Simulation summary

| crystal | case | theory | remark | gallium-71 quadrupolar coupling C_Q [MHz] |
|---|---|---|---|---|
| amorphous multicomponent oxide with In, Ga and Zn cations in a mole ratio of 1:2:1 | Ga atom (bonded to 4 O at 1.82 to 1.87 Å) (the higher in coupling of 2 such), defect-free quenched configuration #4 | LAK on r2SCAN geometries | such values missed their lab check; a learned potential made the glass | 11.7 |